cubic SrS (#225), on the lattice of CaS / PBEsol / average high-frequency dielectric constant 5.506 / n_avg (long-wavelength limit, mean over directions) 2.346 / birefringence (n_e − n_o) 0.000; vs observed: unstrained SrS (B1, Fm-3m): refractive index = 2.107 (at 589 nm); unstrained SrS (rock-salt, Fm-3m): electronic permittivity = 4.36
tetragonal TiGeO₄ (#113), on the lattice of HfGeO4 / PBEsol (remark: doubtful) / average high-frequency dielectric constant 6.709 / n_avg (long-wavelength limit, mean over directions) 2.590
trigonal ordered Na₀.₅Li₀.₅VO₂ (#164) / PBE (remark: doubtful) / average high-frequency dielectric constant 10.76 / n_avg (long-wavelength limit, mean over directions) 3.280
tetragonal SrTiN₂ (#129) / PBEsol (remark: doubtful) / average high-frequency dielectric constant 9.730 / n_avg (long-wavelength limit, mean over directions) 3.119
tetragonal AlAsO₄ (#82) / PBE / average high-frequency dielectric constant 2.424 / n_avg (long-wavelength limit, mean over directions) 1.557 / birefringence (n_e − n_o) 0.013; vs observed: AlAsO4 (trigonal, P3121): refractive index = 1.596 (at 589.6 nm)
Cs2HfI6 (Fm-3m), +3% biaxial strain in the (110) plane, other dimensions held / r2SCAN / average high-frequency dielectric constant 3.535 / n_avg (long-wavelength limit, mean over directions) 1.880
zinc-blende BeS (F-43m) / r2SCAN / average high-frequency dielectric constant 4.940 / n_avg (long-wavelength limit, mean over directions) 2.223 / birefringence (n_e − n_o) 0.000
orthorhombic ordered AlP₀.₂₅As₀.₅Sb₀.₂₅ (#25), +2.4% uniaxial strain along [100] / PBEsol (remark: doubtful) / average high-frequency dielectric constant 10.21